DFT results

rev-vdW-DF2 gives an adlayer of dmbd on Al/Ru-terminated RuAl(110) (1.01 nm² cell, dmbd: 2,3-dimethylbutadiene) (remark: not checked against measurements) an integral adsorption energy per adsorbate at 1.0 nm⁻² (negative if bound) of -2.27 eV, an integral adsorption energy per adsorbate at 2.0 nm⁻² (negative if bound) of -1.87 eV and an integral adsorption energy per adsorbate at 3.0 nm⁻² (negative if bound) of -1.40 eV.

r2SCAN+rVV10//rev-vdW-DF2 predicts that Rh(100) carrying a 1,3-cyclohexadiene adlayer (1.16 nm² cell, chd: 1,3-cyclohexadiene) (remark: not checked against measurements; at best metastable in rev-vdW-DF2; a forced packing, past saturation; lies above a mixture of thinner and denser layers in rev-vdW-DF2) has an integral adsorption energy per adsorbate at 4.3 nm⁻² (negative if bound) of -1.23 eV.

RPBE//rev-vdW-DF2 gives a CO overlayer on the Al/Cu-terminated η2-CuAl(001) surface, indexed with b < c < a (1.23 nm² cell) (remark: not checked against measurements; the surface itself rearranges; a forced packing, past saturation) an integral adsorption energy per adsorbate at 13.0 nm⁻² (negative if bound) of 0.01 eV.

RPBE//rev-vdW-DF2 gives surface-bound MoO3 on the (321) facet of molybdenum (1.11 nm² cell) (remark: not checked against measurements) an integral adsorption energy per adsorbate at 0.9 nm⁻² (negative if bound) of -5.88 eV, an integral adsorption energy per adsorbate at 3.6 nm⁻² (negative if bound) of -5.72 eV, an integral adsorption energy per adsorbate at 7.2 nm⁻² (negative if bound) of -3.96 eV and an integral adsorption energy per adsorbate at 8.1 nm⁻² (negative if bound) of -3.55 eV.

RPBE//rev-vdW-DF2 gives an adlayer of CO on Si/Ti-terminated Ti5Si3(0001) (1.44 nm² cell) (remark: not checked against measurements) an integral adsorption energy per adsorbate at 2.8 nm⁻² (negative if bound) of -1.50 eV and an integral adsorption energy per adsorbate at 4.2 nm⁻² (negative if bound) of -1.24 eV.

r2SCAN+rVV10//rev-vdW-DF2 gives the AlCl adlayer on the Al-terminated Ni2Al3(10-11) surface (1.21 nm² cell) (remark: not checked against measurements) an integral adsorption energy per adsorbate at 0.8 nm⁻² (negative if bound) of -2.60 eV, an integral adsorption energy per adsorbate at 5.8 nm⁻² (negative if bound) of -2.54 eV, an integral adsorption energy per adsorbate at 8.3 nm⁻² (negative if bound) of -2.42 eV and an integral adsorption energy per adsorbate at 9.9 nm⁻² (negative if bound) of -2.32 eV.